First-principles data

* clean (001)-oriented C54 TiSi2 surface, surface Ti atom (bonded to 7 Si, and to Cl of the adsorbate; level with the adsorbate-free surface's top heavy atom) beside adsorbed atomic Cl, coverage = 0.64/nm2: r2SCAN+rVV10 (remark: the thin slab distorts; the surface is metastable, as it has a lower form; includes a rearrangement of the slab; a bond of the surface opens) shortest Ti–Si bond length 2.56 Å, maximum Ti–Si bond length 2.89 Å, Ti–Cl bond length to the adsorbate 2.54 Å